Computed values

We ran r2SCAN+rVV10 on monoclinic Ca5MgTe5S (Cm, #8) (remark: doubtful) and found that its electron effective mass is 0.38 m_e.

We ran DFT-LDA on monoclinic ScSbSe3 (Cc, #9) and found that its electron effective mass is 0.36 m_e.

When monoclinic CsGaSe2 (C2/c, #15) is calculated with DFT-LDA, the electron effective mass is 0.25 m_e.

When tetragonal ZnY2SiN4 (I-42m, #121) is calculated with DFT (PBEsol), the electron effective mass is 0.27 m_e.

When rhombohedral AuTaCl6 (R-3, #148) is calculated with DFT (PBEsol), the electron effective mass is 0.89 m_e.

We ran HSE06 hybrid DFT on rhombohedral SrLa2SnO6 (R-3, #148) and found that its electron effective mass is 0.45 m_e.

We ran DFT (PBEsol) on monoclinic Sc2TaNbO8 (P2, #3) and found that its electron effective mass is 1.92 m_e.

When tetragonal Hf2ZrTiO8 (P-42m, #111) is calculated with r2SCAN meta-GGA (remark: doubtful), the electron effective mass is 2.03 m_e.